DFT results

chromium diphosphide, (100) surface slab, approx. thickness 7 Å, Mo instead of the outermost Cr
functional: r²SCAN
computed bandgap energy: 0.00 eV

intermetallic TiPt6Zn (P4/mmm, #123)
functional: WC
computed bandgap energy: 0.00 eV

hafnium ruthenium silicide (Hf2RuSi2) (P4/mbm, #127), (100) face, 18.8 Å thick layer
functional: HSE
computed bandgap energy: 0.00 eV

Ti4GeSi (P4/mcc), (101) surface, 7.7 Å film
functional: r²SCAN
computed bandgap energy: 0.00 eV

rubidium calcium tin selenide (Rb2CaSn2Se4) (C2/m, #12)
functional: mBEEF
computed bandgap energy: 1.01 eV

TaRhCu4 (F-43m)
functional: rMS-RPBEl
computed bandgap energy: 0.00 eV

magnesium indium gallium oxide (MgIn3Ga2O8) (Imm2, #44)
functional: HSE
computed bandgap energy: 0.00 eV

intermetallic BaAg2Al (P63/mmc, #194), (10-10) face, 4.0 Å thick layer
functional: HSE
computed bandgap energy: 0.00 eV

Al4InAs3Sb2 (C2, #5), (100) face, 4.7 Å thick layer
functional: HSE
computed bandgap energy: 0.38 eV

MoNbS2Se2 (C2/m, #12)
functional: r²SCAN+D3(BJ)
computed bandgap energy: 0.00 eV

α-vanadium pentoxide, (100) face, 7.1 Å thick layer
functional: HSE
computed bandgap energy: 3.98 eV
experiment: bulk V2O5 (Pmmn): band gap 2.3 eV

dimolybdenum carbide (R-3m, #166), (11-20) face, 7.4 Å thick layer
functional: HISS
computed bandgap energy: 0.00 eV
experiment: bulk Mo2C (hexagonal, L'3 type, P63/mmc): band gap 0 eV (a metal, no gap)

sodium lithium ruthenium oxide (NaLiRu2O6) (C2, #5)
functional: HSE
remark: doubtful
computed bandgap energy: 1.08 eV

MgHfCuZn (F-43m), (110) surface, 6.7 Å film
functional: HSE
computed bandgap energy: 0.00 eV

Pd5PbSb (P4/mmm)
functional: r²SCAN
computed bandgap energy: 0.00 eV

Rb2PdSSe (Imm2), (100) surface, 3.7 Å film
functional: r²SCAN
computed bandgap energy: 0.59 eV

NaClF2 (R-3m, #166), (10-10) face, 6.5 Å thick layer
functional: GGA-PBEsol
computed bandgap energy: 1.80 eV

calcium gold bismuth selenide (CaAuBiSe3) (P21/m, #11)
functional: HSEsol
computed bandgap energy: 0.58 eV

TiHfSSe3 (Pm, #6), 2D form, number of layers: 1
functional: r²SCAN+D3(BJ)
computed bandgap energy: 0.22 eV

intermetallic Mg4YCu2 (R-3m, #166), (10-11) face, 8.1 Å thick layer
functional: GGA-PBEsol
computed bandgap energy: 0.00 eV

CuGdOSe (P4/nmm, #129), (100) face, 5.8 Å thick layer
functional: HISS
computed bandgap energy: 1.54 eV

tin mercury selenide (SnHg3Se4) (Pmn21, #31), (010) face, 15.0 Å thick layer
functional: HSE
computed bandgap energy: 1.39 eV

lead tin sulfide (Pb3SnS4) (R-3m, #166), (10-10) face, 4.8 Å thick layer
functional: HSE
computed bandgap energy: 1.25 eV

Sr2SiGeS6 (Fm-3m, #225)
functional: WC
computed bandgap energy: 0.00 eV

intermetallic RuRhZnSn (F-43m, #216), (110) face, 8.7 Å thick layer
functional: r²SCAN+rVV10
computed bandgap energy: 0.00 eV

CuGaSn (R-3m), (10-11) surface, 11.0 Å film
functional: HSE
computed bandgap energy: 0.00 eV

intermetallic TaMo7 (R-3m, #166)
functional: HSE12s
computed bandgap energy: 0.00 eV

SnCd2GePSb3 (P1, #1)
functional: r²SCANh
computed bandgap energy: 0.40 eV

intermetallic CaMgAg4In2 (C2/m, #12)
functional: r²SCAN
computed bandgap energy: 0.00 eV

intermetallic Ti2Ag3 (I4/mmm, #139)
functional: HSE
computed bandgap energy: 0.00 eV

intermetallic BaCuSn (P4/nmm, #129), (100) face, 4.7 Å thick layer
functional: DFT-LDA
computed bandgap energy: 0.00 eV

iridium bismuth selenide (IrBiSe) (P213, #198)
functional: TASK
computed bandgap energy: 0.93 eV